HfSiO4 on (001) silicon, O atom (bonded to 1 Si at 1.64 Å and 2 Hf at 2.09 to 2.31 Å; 1.0 Å into the amorphous HfSiO4 from the interface) in a stack / PBEsol ΔSCF on HSE06 geometries (remark: atoms' shifts narrowly missed their lab check; one small model of the interface) / ΔBE(O 1s) vs. the amorphous HfSiO4 interior mean -0.14 eV / O 1s binding-energy shift in the initial-state approximation, referenced to the mean line inside the amorphous HfSiO4 layer 0.46 eV / final-state term of ΔEB(O 1s) relative to the mean line inside the a-HfSiO4 -0.60 eV
aqueous-phase reaction of OH⁻ with GeH(OH)2-GeH3 (Ge cluster model) that breaks the Ge-Ge bond, plus 3 explicit H2O, etchant conc. 1 M, proceeding associatively / ωB97M-V/SMD//B3LYP-D4 (remark: this method missed its lab check) / G(reactant complex) − G(separated reactants) at 25 °C 19.3 kJ mol⁻¹ / Gibbs free energy of the first transition state (Ge-O bond formation) relative to the separated reactants at 25 °C 36.7 kJ mol⁻¹ / free energy of intermediate 1 (adduct) at 25 °C with respect to the separated reactants 26.7 kJ mol⁻¹ / relative Gibbs energy of TS2 (Ge-Ge cleavage, 25 °C, separated reactants = 0) 63.6 kJ mol⁻¹ / ΔG(separated reactants → Int2) at 25 °C, with the bond cleaved and a new substituent on the central atom 48.1 kJ mol⁻¹ / ΔG(TS3, H transfer) vs. separated reactants at 25 °C 74.9 kJ mol⁻¹
otherwise hydrogen-terminated Si(001) 2x1 surface, reaction BH2* + H* → BH* + H2(g) (elimination from an adsorbed fragment; the group's H leaves with the other site's H) at the two atoms of one dimer (Si-BH2 and Si-H), periodic surface cell, 2.36 nm² / transition-state theory on ωB97M-V//r2SCAN+rVV10 (remark: not checked against measurements) / log₁₀ of the first-order rate constant for barrier crossing at 400 °C, in s⁻¹ -9.8 / log₁₀ of the first-order rate constant for barrier crossing at 600 °C, in s⁻¹ -4.5 / log₁₀ of the first-order rate constant for barrier crossing at 800 °C, in s⁻¹ -1.2 / log₁₀ of the first-order rate constant for barrier crossing at 1000 °C, in s⁻¹ 1.1
the reaction CHCHCO* → CHCHC* + O* on Rh(211) / harmonic transition-state theory on rev-vdW-DF2 (remark: this method missed its lab check on barriers) / log10 kf(200 °C) in s⁻¹ 3.8 / log10 kf(300 °C) in s⁻¹ 5.4 / log10 kf(400 °C) in s⁻¹ 6.5 / lg(k_rev/s⁻¹) at 300 °C, site-normalised, unit coverages 0.9
amorphous mixed oxide of indium, gallium and zinc in the atomic proportions 1:1:4, Zn atom (with a share of the trapped electrons; neighbours O at 1.87, 2.00 and 2.49 Å; nearest metal Zn at 2.48 Å; 1.58 Å from the defect) at an O vacancy holding one H (charge -1; as H on metal; the missing O was bonded to 1 In, 1 Ga and 2 Zn; nearest metals Zn at 1.6 Å, In at 1.6 Å, Zn at 2.1 Å, Zn at 2.4 Å and Ga at 2.9 Å) / DFT-r2SCAN (remark: not checked against measurements; a learned potential made the glass; it may ionize in a larger cell; metals trap two of the electrons, and in HSE06 such forms are almost never as stable as charge +1; without the cell's charged background, about 0.2 eV higher per unit of positive charge; with the core hole its sign may differ) / initial-state Zn 1s core-level shift (CLS) from the mean Zn binding energy in the defect-free film 0.96 eV / initial-state Zn 1s core-level binding energy shift relative to the same atom in the defect-free structure 0.62 eV
Al2O3 (amorphous), reaction Al-O + NH3 → Al-NH2 + H-O of one molecule with one Al-O bond, attack on the Al of an AlO5 unit at one 1.83 Å bond chosen for a low saddle point, leaving O shared by 3 Al at 118° and 148° to that bond / transition-state theory on r2SCAN+rVV10 (remark: not checked against measurements; a learned potential made the glass; other bonds change too; may be several orders of magnitude too high; the search is unsure in glasses with a metal; includes a lasting rearrangement of the glass; no tunnelling or back reaction) / decadic logarithm of the rate in s⁻¹, normalised per bond, with the dissolved molecules in equilibrium with 1 bar of gas at 25 °C -2.2
reaction SiH3Cl* → SiH3* + Cl* on Si-terminated NiSi2(111) precovered with 3.3 (EtCp) per nm², cell cross-section 1.54 nm^2 / RPBE//rev-vdW-DF2 (remark: the layer has a lower arrangement that the search missed; the barrier may be too high, as the path starts above the reactants' lowest state; the surface itself rearranges; the search may have missed a lower arrangement of the layer; the reactant is unbound in this method, so this means little) / activation energy (Ea) relative to the adsorbed reactant state 1.88 eV
amorphous mixed oxide of indium, gallium and zinc in the atomic proportions 1:3:2, O atom (bonded to 1 In, 1 Ga and 1 Zn at 1.83 to 2.07 Å), quenched structure 5, no defects / HSE06 on r2SCAN geometries (remark: such values missed their lab check; a learned potential made the glass) / ¹⁷O C_Q 5.43 MHz
m-HfO2, complex formed by O-site N and Hf-site Mg, charge-state-specific ground-state geometry / DFT-HSE06 (remark: not checked against measurements) / relaxation volume in charge state +1 with the Fermi level at the valence band maximum 2.9 Å³ / relaxation volume in charge state +1 with the Fermi level at the conduction band minimum 2.9 Å³ / biaxial strain coefficient of the formation energy ((001) plane, tensile strain positive) in charge state +1, Fermi energy at the valence-band maximum -129 meV/% / dE_f/dε (uniaxial stress ∥ [100], tensile ε > 0, q = +1, EF = E_VBM) -81 meV/%
4H-SiC (P63mc), vacancy of Si next to interstitial F, 4H polytype, charge -2, spin 1/2, on the quasi-cubic site of Si, about Cs symmetry, nucleus: C with 3 Si at 1.82 to 1.83 Å, with the most spin / PBEsol on HSE06 geometries / isotropic ¹³C hyperfine coupling constant 61.3 MHz / b(¹³C) (where A∥ = a + 2b) 46.9 MHz / N↑ − N↓ in the atom's Voronoi cell 0.514 electrons
a-InGaZnO4 with interstitial O, at a site where it rests at charge 0 as a peroxide ion, with O bonded to Ga at 1.85 Å, In at 2.28 Å, In at 2.29 Å, and O bonded to Zn at 1.96 Å, In at 2.22 Å / DFT-r2SCAN (remark: a learned potential made the glass; not checked against measurements, and a related check on crystals missed; a single hole may be bound too weakly; one site in one model) / effective correlation energy U -0.24 eV
gas-phase reaction Ir(EtCp)(chd) → Ir(CH3)(chd) + cyclo[C(CH2)CHCHCHCH], chd: 1,3-cyclohexadiene / r2SCAN-D4//PBE0-D3(BJ) (remark: not checked against measurements) / reaction enthalpy at 298 K 321.5 kJ mol⁻¹